First-principles data

Task: estimate the r2SCAN+D3(BJ) result for Xe [P6_3/mmc, no. 194].
Answer: median optical transition energy E_med 10.81 eV and energy relative to the body-centred cubic (bcc) structure -7.92 meV/atom

Task: estimate the mBJ result for BaCaGeS4 [P2_1/m, no. 11].
Answer: median optical transition energy E_med 7.109 eV

Task: estimate the PBEsol result for Li2CuSbS4 [Pc, no. 7] (+2% (001) biaxial strain).
Answer: median optical transition energy E_med 3.979 eV, energy difference ΔE with respect to the unstrained lattice 3.191 meV/atom and average of the two in-plane principal stresses (tension taken as positive) 1.324 GPa

Task: estimate the r²SCAN result for MgCu2GeSe4 [I-4, no. 82].
Answer: median optical transition energy E_med 3.564 eV

Q: What does r2SCAN+D3(BJ) give for SeO2 [Pmc2_1, no. 26] (+1.5% biaxial strain in (100), no Poisson relaxation)?
A: The median optical transition energy E_med is 7.227 eV, the energy difference ΔE with respect to the unstrained lattice is 0.513 meV/atom and the average of the two in-plane principal stresses (tension taken as positive) is 0.823 GPa.

Q: What does r²SCAN give for ordered Mg0.125Zn0.875S0.875Se0.125 [P3m1, no. 156]?
A: The median optical transition energy E_med is 6.790 eV.

Task: estimate the r²SCAN result for kesterite-type Cu2ZnGeS4 (ε_[110] = -2%, uniaxial).
Answer: median optical transition energy E_med 5.100 eV, energy difference ΔE with respect to the unstrained lattice 2.556 meV/atom and uniaxial tensile stress (negative in compression) -2.108 GPa

Task: estimate the TASK result for AuTlI4 [C2/m].
Answer: median optical transition energy E_med 3.643 eV

Q: What does mTASK give for AlB4N5 [Imm2, no. 44]?
A: The median optical transition energy E_med is 13.54 eV.

Task: estimate the mBJ result for ordered CuBS1.5Se0.5 [Pc, no. 7].
Answer: median optical transition energy E_med 6.349 eV

Q: What does HSE06+BSE give for MgTe [P4_2/mnm, no. 136] (ε_[100] = -0.5%, uniaxial)?
A: The median optical transition energy E_med is 4.383 eV.

Q: What does TASK give for LiNbO3-type ZnGeO3?
A: The median optical transition energy E_med is 12.00 eV.